DFT results

| Compound | Symmetry | Theory | μp at 600 K from AMSET [cm²/(V s)] | p-type PF_max (AMSET, 600 K) [μW/(cm K²)] | Seebeck coefficient calculated with AMSET at 600 K and a hole concentration of 10¹⁹ cm⁻³ [μV K⁻¹] | p-type zT_max at 600 K for an assumed κ_lat | Second-best-axis μp at 600 K computed with AMSET [cm²/(V s)] | Hole POP scattering rate at 600 K (undoped crystal) [per ps] |
|---|---|---|---|---|---|---|---|---|
| CuInSnS4 | Imma | AMSET without the carriers' screening of phonons (r²SCAN's bands fitted to HSE06's, with spin-orbit coupling) | 7 | 23.7 | 572 | 1.00 | 7 | 189.4 |